First-principles data

[DFT (LDA)] Pd₄CaSr₃P₄ (Pmm2, #25) (remark: doubtful: it includes the strain energy of another functional's geometry): E_mix (ref. CaPdP and SrPdP, both Pmc21) = 8.313 meV atom⁻¹